Crystal	Symmetry	System	Theory	Remark	Result	expt.
Ag2AsOF5	Imm2, no. 44	-	DFT (PBEsol)	-	conduction-band effective mass 0.53 m₀	-
La2RhGa	P4/mmm	-	WC	-	mean atomic volume 23.9 Å³/atom	-
LuAlBr4Cl2	C2	-	r2SCAN+D3(BJ)-ATM+SOC	doubtful	m_h* (harmonic average over directions) 1.925 m₀	-
ScNbSe4 (scandium niobium selenide)	C2/m, no. 12	-	optB88-vdW	doubtful: it includes the strain energy of another functional's geometry	enthalpy of formation -0.96 eV atom⁻¹	-
Al3InNP3	Cm	-	PBE0	-	theoretical E_gap 2.06 eV	-
Be3MgCd2Se6 (beryllium magnesium cadmium selenide)	C2, no. 5	-	DFT (PBEsol)	-	enthalpy of formation -0.72 eV atom⁻¹	-
WSiC2	R3m	-	DFT-LDA	doubtful: it includes the strain energy of another functional's geometry	enthalpy of formation 0.33 eV atom⁻¹	-
Zr6N (zirconium nitride)	P-31m, no. 162	-	PET-MAD-S 1.6 (machine-learned potential)	without LO-TO splitting	maximum zone-center phonon frequency (no LO-TO splitting) 478 1/cm	-
intermetallic HfPdCuIn	F-43m, no. 216	biaxial ε_∥ = +4.5%, (110) plane	HSE03	-	DOS near E_F (about ±0.2 eV) 0.337 states/eV per atom; average electron speed at the Fermi level 5.600 10⁵ m/s; E_strain 43.90 meV/atom; average in-plane stress (tensile positive) 8.147 GPa	-
HfCl2IBr	Pc, no. 7	-	DFT-LDA	doubtful: it includes the strain energy of another functional's geometry	ΔE_mix vs. P2/c HfCl2Br2 and P2/c HfCl2I2 2.614 meV/atom	-
HfSiO4	I41/amd, no. 141	(001) biaxial strain, ε_∥ = +3%, ε_⊥ = 0	DSH	-	theoretical E_gap 8.37 eV	unstrained HfSiO4 (amorphous): band gap = 6.0 eV
GaIn4PAs4	R3m, no. 160	-	r2SCAN meta-GGA	-	enthalpy of formation -0.39 eV atom⁻¹	-